HISS predicts that the (101̄0) facet of Mo₂C (space group P3̄1m) (slab thickness = 18.0 Å) has a calculated electronic band gap of 0.0 eV. In the lab, bulk Mo2C (phase not stated) shows a band gap of 0 eV (a metal, no gap).
HISS predicts that the (010) facet of TaCo (space group Cmcm) (slab thickness = 4.1 Å) has a calculated electronic band gap of 0.0 eV.
HSE predicts that La₃Y₂ (space group R3̄m) has a calculated electronic band gap of 0.0 eV.
r2SCAN0 predicts that Sr2GeS4 (space group Fddd) has a calculated electronic band gap of 4.3 eV.
HSE predicts that Nb8Ni (space group I4/mmm) has a calculated electronic band gap of 0.0 eV.
B1WC predicts that ordered ZnSe₀.₅Te₀.₂₅S₀.₂₅ (space group Pm) has a calculated electronic band gap of 1.6 eV.
r²SCAN gives the (110) facet of SrScCuSSe₂ (space group Cmcm) (slab thickness = 11.2 Å) a calculated electronic band gap of 1.3 eV.
HISS gives the (100) facet of Zr₂AuAg (space group I4/mmm) (slab thickness = 4.2 Å) a calculated electronic band gap of 0.0 eV.